Ru(EtCp)2 adsorbed on amorphous SiO2 with 2.1 OSiMe3 and 2.1 OH per nm², molecularly adsorbed at 0.69 per nm² by r²SCAN+rVV10 (remark: one small patch, and a learned potential made the glass) => adsorption-induced deformation energy of the surface 0.30 eV, adsorbate distortion energy 0.06 eV, interaction energy of the strained adsorbate and surface in the distortion/interaction analysis -1.19 eV, E_c^nl contribution to E_ads -0.65 eV